When NiCuZnAl (space group P4mm, tetragonal) is calculated with r2SCAN+rVV10, the DOS within ~0.2 eV of E_F is 0.328 states/eV per atom and the average band velocity magnitude at E_F is 8.290 10⁵ m/s.

We ran PBEsol on VSn2Se6 (space group P-31m) (remark: doubtful: the cells may differ in a second way, such as a distortion that only some of them made, so their differences needn't come from the stated change) and found that its DOS within ~0.2 eV of E_F is 0.464 states/eV per atom.

When V_{La}⁰ in LaSc₃O₆ (space group R3, rhombohedral) (40-atom simulation cell) is calculated with r2SCAN+D3(BJ), the calculated largest spacing between adjacent energy levels near the Fermi level is 3.908 eV and the calculated energy separation between the highest filled and lowest empty states is 0.615 eV.

When the Sc₃C(112̄0) surface (space group R3̄m, rhombohedral) (t_film = 4.9 Å) is calculated with HISS, the DOS within ~0.2 eV of E_F is 0.741 states/eV per atom.

We ran PBEsol on ScFe₄Ga₄Al₄ (space group I4/mmm, tetragonal) and found that its DOS within ~0.4 eV of E_F is 0.575 states/eV per atom, its electron spin polarization in an energy window around E_F is -23.98 %, its G_VRH is 85.32 GPa, its Young's modulus E in the Hill approximation is 211.5 GPa, its C11 is 265.0 GPa and its C12 is 67.53 GPa.

When Ge_{Al} in BiRu₂AlO₆ (space group R3, rhombohedral) (1 in every 4 substituted) is calculated with r2SCAN, the substitution energy is 3.85 eV.

We ran r2SCAN on the Sc₆Te₃SeS₂(010) surface (space group C2/m, monoclinic) (t_film = 5.8 Å) and found that its mean distance to the closest neighbouring atom is 2.669 Å, its slab thickness between the outermost nuclei is 4.441 Å and its shortest nearest-neighbor distance is 2.537 Å.

We ran PBEsol on Zr3Te (space group P4/mmm) and found that its mean atomic volume is 21.7 Å³ per atom.

We ran r2SCAN+D3(BJ) on Teᵢ⁰ in HfZr₃Se₆Te₂ (space group P3m1, trigonal) (36-atom simulation cell) and found that its DOS within ~0.4 eV of E_F is 0.264 states/eV per atom.

We ran r2SCAN+SOC on Hf₂CrIn (space group P4/mmm, tetragonal) and found that its DOS within ~0.4 eV of E_F is 0.648 states/eV per atom.

When V_{In}⁰ (site 1 of 2) in TlIn₄I₅ (space group Immm, orthorhombic) (vs. pure elements, 30 atoms/cell) is calculated with SOGGA (remark: doubtful: it includes the strain energy of another functional's geometry), the defect formation energy is 0.55 eV.

We ran LDA on Rh₄PdGa₅ (space group P4/mmm, tetragonal) and found that its calculated E_g is 0.00 eV.